Computed values

scandium bismuth iron oxide (ScBiFe2O6) (R3), non-spin-polarized; MS2; density of states within about 0.2 eV of the Fermi level: 0.556 states/eV per atom